Task: estimate the MS-B86bl result for FeNi (#131) (input space group Pmmm, No. 47) (remark: doubtful: it includes the strain energy of another functional's geometry).
Answer: energy relative to the P42/mmc structure 0.08 meV/atom

Q: What does PET-OMat-S (machine-learned potential) give for PtS (platinous sulfide) (#186)?
A: The energy relative to the P42/mmc structure is 433.9 meV/atom.